* In6S7 [P21/m], In 3d core level, reference: indium, in space group 139: r2SCAN core-level binding energy referenced to the VBM 444.61 eV, core-electron binding energy shift (ΔCEBE) 0.71 eV, initial-state contribution to the core-level shift -0.11 eV, screening contribution to the core-level shift 0.82 eV